DFT results

Crystal	Space group	Case	Method	Remark	Result
Sc6ZnSb2	P-62m	-	hybrid DFT (HSE06)	-	DOS near EF (about ±0.4 eV) 0.748 states/eV per atom
LaScPt2Ge2	P-3m1	(10-10) surface plane, 7.6 Å slab	vdW-DF-C09	-	calculated band gap 0.00 eV
Ba8ZnGa2	C2/m	-	PET-MAD-S 1.6 (machine-learned potential)	-	bulk modulus B 13 GPa
Mg2YIn3	C2/m	Zn substituting for In (ZnIn) (next to 4 In, 4 Mg and 4 Y), 1 out of 18	DFT (PBEsol)	-	substitution energy 0.46 eV
RbCl2F	Cm	Br substituting for F (BrF), 1 out of 9	vdW-DF-C09	doubtful: it includes the strain energy of another functional's geometry	substitution energy 1.56 eV
CaMgAgGa	F-43m	Li substituting for Ag (LiAg), 1 out of 8	DFT (PBEsol)	-	DOS near EF (about ±0.4 eV) 0.447 states/eV per atom
Sr2MnBiO6	C2/m	-	DFT (r2SCAN)	-	calculated band gap 0.00 eV
In5SnSb3Te	P1	Ge substituting for In (GeIn) (site 5 of 5), 1 out of 15	r²SCAN+D3(BJ)	-	substitution energy 1.43 eV
PtAg3	I4/mmm	Cu substituting for Ag (CuAg) (site 1 of 2), 1 out of 24	DFT (r2SCAN)	-	DOS near EF (about ±0.4 eV) 0.270 states/eV per atom
In2Ga2N3As	R3m	Pb substituting for In (PbIn) (4-fold site), 1 out of 8	DFT (r2SCAN)	-	a-axis lattice constant 3.573 angstrom; unit-cell edge length c 35.45 angstrom; average bond length at the dopant site (4 nearest neighbors) 2.299 angstrom; relative change in mean atomic volume 1.550 %
La2Ag3Cu2	C2/m	Pb substituting for Ag (PbAg) (11-fold site), 1 out of 12	hybrid DFT (HSE06)	-	substitution energy -0.38 eV
GaB2P3	Cm	neutral B vacancy (VB) (site 4 of 4), 24-site supercell, all Δμ = 0 relative to the elemental phases	DFT (PBEsol)	doubtful: the cell, or its vacuum, may be too small for this result	energy of formation 2.10 eV
WSnS4	C2/m	sheet, 2 layers	rev-vdW-DF2	doubtful	energy of cleavage 0.34 J m⁻²
hexagonal YGaO3	P6_3cm	-	GW (G0W0 from r²SCAN)	-	calculated largest eigenvalue gap in the neighborhood of the Fermi level 5.042 eV; calculated energy of the lowest unoccupied state relative to the highest occupied state 5.042 eV
TaCo7	Fm-3m	-	DFT (r2SCAN)	-	DOS near EF (about ±0.4 eV) 0.753 states/eV per atom; spin polarization around the Fermi energy -70.08 %; maximum atom-resolved spin moment 2.087 μ_B
ZrGe2N4	Cc	vanadium substituting for Zr, 1 out of 4	GAM	doubtful	calculated largest eigenvalue gap in the neighborhood of the Fermi level 1.256 eV
TiNbVIr	-	(110) film, t ≈ 13 Å, outermost Ir atoms replaced with Ru	hybrid DFT (HSE06)	-	DOS near EF (about ±0.2 eV) 0.671 states/eV per atom
Ag2CuInS4	I-4	(100) surface, 5.6 Å film	r²SCAN+D3(BJ)-ATM	-	ionisation energy 5.57 eV
Nb8Pt	I4/mmm	(110) surface plane, 13.7 Å slab	hybrid DFT (HSE06)	-	workfunction 4.54 eV
Sc5SbSe4	C2/m	S substituting for Se (SSe) (site 1 of 2), 1 out of 12	DFT (r2SCAN)	-	substitution energy -0.53 eV
Sr2MgIr4Sb3	C222	-	DFT (r2SCAN)	-	DOS near EF (about ±0.4 eV) 0.489 states/eV per atom
HfZr3N	Pm-3m	-	MACE-MPA-0 (machine-learned potential)	-	aggregate compressional wave velocity VP 5.102 km s⁻¹; S-wave velocity of the polycrystalline material 2.709 km s⁻¹; Debye temperature ΘD from the average sound velocity 338.7 K
SrMg5O6	C2/m	-	rigid-ion Morse (force field)	-	Voigt–Reuss–Hill shear modulus 72.07 GPa; Hill-averaged Young's modulus 183.5 GPa; largest normal-mode wavenumber at the simulation cell's Brillouin-zone center 662.5 cm-1; ν (Hill average) 0.273; aggregate compressional wave velocity VP 7.692 km s⁻¹; S-wave velocity of the polycrystalline material 4.296 km s⁻¹
K2PbSSe	P-1	As substituting for Se (AsSe), 1 out of 6	hybrid DFT (HSE06)	-	calculated largest eigenvalue gap in the neighborhood of the Fermi level 0.824 eV; calculated energy of the lowest unoccupied state relative to the highest occupied state 0.577 eV; net spin magnetization integrated over the cell 1 μ_B; maximum atom-resolved spin moment 0.423 μ_B